formula; symmetry; system; lab value; method; result
Ta₂O₅; Pmmn; -; Ta2O5 (phase not stated): band gap 4.0 eV (n-type); DD-RSH-CAM; theoretical band gap 4.45 eV
Ta3Rh5; Cmmm; +0.8% biaxial strain in the (001) plane; -; DFT-r2SCAN; "length of lattice vector a 7.623 Å; lattice constant b 8.185 Å; cell parameter along the c axis 3.918 Å; ρ_calc 14.36 g cm⁻³; average nearest-neighbor distance ⟨dNN⟩ 2.668 Å; distance from rhodium to the closest atom in its first coordination shell 2.638 Å"